Simulation summary

PET-OMat-S (machine-learned potential) run on hexagonal gadolinium(III) hydride (space group P3̄c1, #165), neutral V_H center (5-fold site), Gd-rich case, periodic cell with 24 atoms finished: defect formation energy = -0.22 eV
LDA run on As1 S6 Sb3 (space group P2₁/m, #11) finished: calculated widest gap near the Fermi level = 0.236 eV, calculated gap between filled and empty levels = 0.236 eV
vdW-DF2 run on Ga1 Ir4 Ti1 Zn2 (space group P4/mmm, #123), Mo_Ti center, 1/4 substitution finished: density of states within about 0.4 eV of the Fermi level = 0.360 states/eV per atom
LDA run on Al1 Ir1 Mg1 Rh1 (space group F4̄3m, #216), (110) slab, 8.5 Å thick (remark: doubtful) finished: density of states within about 0.2 eV of the Fermi level = 0.611 states/eV per atom